Calculated properties

Cd3NiO4 (I4mm) by r²SCAN+rVV10 (remark: doubtful: it includes the strain energy of another functional's geometry) → formation enthalpy -1.0 eV atom⁻¹
ZnCdGa₄O₈ (F4̄3m) by DFT (LDA) (remark: doubtful: it includes the strain energy of another functional's geometry) → formation enthalpy -2.1 eV atom⁻¹
TiSnS₂Se₂ (P3m1) by DFT-PBEsol (remark: doubtful: it includes the strain energy of another functional's geometry) → formation enthalpy -0.8 eV atom⁻¹
WMoSe₂Te₂ (P6̄m2) by DFT-PBE (remark: doubtful: it includes the strain energy of another functional's geometry) → formation enthalpy -0.3 eV atom⁻¹
CeAsS (P4/nmm) by MACE-MPA-0 (machine-learned potential) → formation enthalpy -1.6 eV atom⁻¹
AuCuMn₂Sb₂ (Cm) by DFT-PBE → formation enthalpy 0.1 eV atom⁻¹
HfTa₂W₂Cr (C2/m) by DFT-PBE → formation enthalpy 0.1 eV atom⁻¹
YPt₄B (P6/mmm) by LAK (remark: doubtful: it includes the strain energy of another functional's geometry) → formation enthalpy -0.8 eV atom⁻¹
HfCoNiSi₂ (F222), F222 order by DFT-PBE → formation enthalpy -0.7 eV atom⁻¹
Sc₂Bi₂AsCl (P3m1) by optB88-vdW (remark: doubtful: it includes the strain energy of another functional's geometry) → formation enthalpy -0.7 eV atom⁻¹
VPt₂Te₆ (C2/m) by DFT (LDA) (remark: doubtful: it includes the strain energy of another functional's geometry) → formation enthalpy -0.3 eV atom⁻¹
CdZn₂P₂ (P4̄2m) by WC → formation enthalpy 0.1 eV atom⁻¹